First-principles data

hexagonal AlGe₃N₅ (P6₃mc) was studied in r2SCAN meta-GGA, where its net magnetization equals 0.00 μB/atom.
Within r2SCAN meta-GGA, trigonal Sc₄B₃Bi (P3m1) is found to have a max. atomic moment of 0.36 Bohr magnetons, a μ0M of 0.00 T, an abs((N_↑ − N_↓)/(N_↑ + N_↓)) at EF of 0.00 % and a ferromagnetic stabilization energy relative to the lowest competing magnetic order of -24 meV per magnetic atom.
Within r2SCAN meta-GGA, orthorhombic Al₄Fe (Pmmn) (NM calculation) is found to have a ρ_calc of 3.63 g cm⁻³, a cohesive energy Ec of 3.95 eV per atom and a N(EF) of 0.419 per eV per atom.
Within r2SCAN meta-GGA, hexagonal AlOs₃Tc₄ (P-6m2) is found to have a mean atomic volume of 14.1 Å³ per atom.
Within PBEsol+DMFT at 600 K with a fixed double counting, hexagonal NiCo (P-6m2) (double counting: fixed, bands: pbesol, kelvin: 600) is found to have a relative DMFT spectral weight of the magnetic ions at the poorer gap edge (taken as 0 for no gap or a gap set by a wide band) of 0.00 %.
monoclinic Pd₅Ge (C2/m) was studied in r2SCAN meta-GGA, where its net magnetization equals 0.00 μB/atom.
monoclinic AgSbTe₃ (C2/m) was studied in r2SCAN+rVV10, where its formation enthalpy equals -0.05 eV per atom.
rhombohedral RuSn₂Se₆ (R-3) was studied in r2SCAN+rVV10, where its ρ_calc equals 5.95 g cm⁻³, its energy relative to competing phases equals 217 meV/atom and its cohesive energy Ec equals 3.58 eV per atom.
Within LAK, orthorhombic Na₂Rb₃SiP₃ (Cmce) is found to have a net magnetization of 0.00 μB/atom.
monoclinic VTi₂O₆ (P2₁/c) was studied in r2SCAN+DMFT on the frontier bands at 600 K, paramagnetic, where its lasting local magnetic moment from dynamical mean-field theory for the frontier bands equals 1 Bohr magnetons.
monoclinic ZrB₈ (Cm) was studied in r2SCAN meta-GGA, where its net magnetization equals 0.00 μB/atom.
Within r2SCAN+rVV10, monoclinic PtMgLa₂Se₅ (P2₁/c) is found to have a mean atomic volume of 25.4 Å³ per atom.
Within r2SCAN+rVV10, RuIrO5 (Pmn21) is found to have a mean atomic volume of 11.3 Å³ per atom.
Within r2SCAN+rVV10, trigonal ZrPt₂Se₄ (P-3m1) (NM calculation) is found to have a formation enthalpy of -0.67 eV per atom.
Within r2SCAN+rVV10, monoclinic SnCr₂Te₅ (C2/m) is found to have a formation enthalpy of -0.33 eV per atom.
Within r2SCAN meta-GGA, tetragonal Ta₃TiC (P4/nmm) is found to have a formation enthalpy of -0.34 eV per atom.
hexagonal MoNb₇Ti₂Te₁₂S₄ (P-6m2) was studied in r2SCAN meta-GGA, where its formation enthalpy equals -0.75 eV per atom.
monoclinic ZrRh₂S₅ (C2/c) was studied in r2SCAN+rVV10, where its ρ_calc equals 5.15 g cm⁻³, its energy relative to competing phases equals 148 meV/atom, its cohesive energy Ec equals 5.06 eV per atom and its N(EF) equals 0.08 per eV per atom.
tetragonal Sn₆NiV₂ (I4/mcm) was studied in r2SCAN meta-GGA, where its net magnetization equals 0.00 μB/atom.
Within r2SCAN+rVV10, triclinic Bi₃InZn₃ (P-1) is found to have a formation enthalpy of 0.02 eV per atom.
NaTaWN4 (I-4) was studied in r2SCAN meta-GGA, where its calculated Eg equals 2.58 eV.
SrGa2Sn3 (P42/mmc) was studied in r2SCAN meta-GGA, where its calculated Eg equals 0.00 eV.
monoclinic MgCrC₂O₆ (C2) was studied in r2SCAN+U+rVV10, where its formation enthalpy equals -1.99 eV per atom.
Ni3AgAs3 (Pm) was studied in r2SCAN+rVV10, where its formation enthalpy equals -0.22 eV per atom.
Within r2SCAN meta-GGA, orthorhombic CoHf₂SrP₄ (Cmcm) is found to have a ρ_calc of 6.62 g cm⁻³, an energy relative to competing phases of 103 meV/atom, a cohesive energy Ec of 5.19 eV per atom and a N(EF) of 0.29 per eV per atom.
Within r2SCAN+rVV10, rhombohedral SbAs (R-3m) is found to have a net magnetization of 0.00 μB/atom.
Within r2SCAN meta-GGA, hexagonal Cr₆Ti₆Ge₃SiSb₂ (P-6) is found to have a bulk elastic modulus of 117 GPa.
monoclinic TaCuBa₂Te₅ (Pm) was studied in r2SCAN meta-GGA, where its formation enthalpy equals -1.06 eV per atom.
tetragonal MoFeHgO₄ (I-4m2) was studied in r2SCAN+U, where its calculated Eg equals 1.92 eV.
CaMg3VO5 (R3m) was studied in r2SCAN+U, where its ρ_calc equals 3.95 g cm⁻³ and its energy relative to competing phases equals 57 meV/atom.
Within r2SCAN meta-GGA, tetragonal ordered In₀.₂₅Ga₀.₇₅N (I-42m) is found to have a mean atomic volume of 12.3 Å³ per atom.
Within r2SCAN meta-GGA, the orthorhombic RuSc₃C₄(112) surface (Immm) is found to have a surface energy σ of 1.69 J/m^2.